reaction ScBr3(g) + 5/2 SiH3Cl(g) → ScSi(s) + 3/2 SiBr2(g) + 5/2 H2(g) + 5/2 HCl(g) | ωB97M-V with measured sublimation enthalpies and rev-vdW-DF2's formation energy of the solid (remark: this method missed its lab check) | enthalpy of reaction at 298 K 3.96 eV
pristine m-HfO2(001), ordered monolayer of the carboxylic acid C12H22O2 (R-COOH → RCOO* + H*, R = undec-10-enyl, H* on a surface anion), 2.53 molecules per nm², 2 per cell | optB88-vdW on rev-vdW-DF2 geometries (remark: not checked against measurements; the surface may rebuild to a lower form; includes a rearrangement of the surface) | monolayer formation energy per molecule from the uncoated substrate and the vapor (negative values favorable) -3.72 eV
perovskite SrZrO3 supercell of 8 formula units with 2 Zr replaced by Nb and 1 Sr removed, lowest arrangement found, stress-free, space group P1, pseudocubic axes a ≤ b ≤ c | LDA (remark: the same calculation in PBEsol on the r2SCAN+rVV10 structure missed its lab check) | electronic dielectric constant along a 4.86 | high-frequency relative permittivity ε∞ in the b direction 4.84 | clamped-ion dielectric constant in the c direction 4.92
the aqueous cleavage of the Si-O bond of SiF3-OSn(OH)3 (a cluster model of a silicate of Sn) by HF with H3O⁺, 3 further explicit waters, etchant at 1 mol/L, its parts already together, associative path | LC-ωPBE-D3(BJ)/SMD//B3LYP-D4 (remark: this method missed its lab check; includes the metal's uptake of water; the metal may hold too few waters; forms with a further bridge, which can be much lower, were left out) | free energy of the pre-reaction complex with respect to the isolated reactants at 25 °C -58.9 kJ mol⁻¹ | relative Gibbs energy of TS1 (Si-F bond forming and H transfer, 25 °C, separated reactants taken as zero) -35.6 kJ mol⁻¹ | ΔG for forming the first intermediate, an adduct, from the separate reactants at 25 °C -60.2 kJ mol⁻¹ | G(TS2) − G(separated reactants) for H transfer at 25 °C -37.6 kJ mol⁻¹ | ΔG(IM2) relative to isolated reactants (adduct, T = 25 °C) -49.7 kJ mol⁻¹ | free energy of the Si–O bond-forming transition state TS3 relative to the isolated reactants at 25 °C -38.2 kJ mol⁻¹
β-gallium sesquioxide (space group C2/m), substitutional Mo on the Ga site (Mo_{Ga}), on the Ga site with 4 O neighbours at a mean 1.84 Å, net spin 0 μB at charge +3 and 1 μB at charge +2, in a metastable form at charge +2 | r²SCAN (remark: such barriers missed their lab check, and real ones can be far lower) | Marcus electron-capture barrier, q = +3 0.15 eV
bare CoSi2(111), ending in a Si-Co-Si trilayer, ordered monolayer of the amine C10H6F17N (R-NH2 → RNH2*, R = 1H,1H,2H,2H-perfluorodecyl), 3.28 molecules per nm², 2 per cell | BEEF-vdW on rev-vdW-DF2 geometries (remark: not checked against measurements) | monolayer formation energy per molecule from the uncoated substrate and the vapor (negative values favorable) -1.32 eV | work function of the unfunctionalized surface 5.37 eV
one P atom adsorbed on a monolayer of h-BN | GGA-PBEsol (remark: not checked against measurements; functionals disagree on its spin) | energy of adsorption from the free atom (negative for stable adsorption) -0.231 eV
an O vacancy with added N near the interface of amorphous Al2O3 on amorphous InGaZnO4, 1.4 Å into the amorphous Al2O3 from interface 2 | HSE (remark: one site in one model; a nearby site is lower; a lower state of another sort isn't counted; a lower structure may be missing; the passivant doesn't stay bonded at the defect; includes a wider rearrangement of the stack; an unsure charge correction; not checked against measurements) | reaction energy of passivation with N2 as the atomic reservoir, EF at midgap of amorphous InGaZnO4 (negative if exothermic) 1.65 eV | passivation energy relative to NH3 less 3/2 H2, EF at midgap of amorphous InGaZnO4 (negative if exothermic) 2.76 eV